Q: What does r2SCAN+rVV10 give for the reaction [CHO2]* + MoCl5 → Cl* + [CHO2]MoCl4* at a full inhibitor layer of HCOOH (bound by HCOOH + OH* → CHO2* + H2O; 4.5 per nm²) on a-Al₂O₃ with an OH site density of 7.2 sites/nm² (A = 1.11 nm² per cell) (remark: an unconfirmed saddle; one patch of a glass that a learned potential made; the slab has a lower form)?
A: The net Bader charge of the reacting Al atom at the TS is 2.58 e, the net Bader charge of the reacting O atom at the TS is -1.22 e, the net Bader charge of the reacting Mo atom at the TS is 2.20 e and the net Bader charge of the reacting Cl atom at the TS is -0.63 e.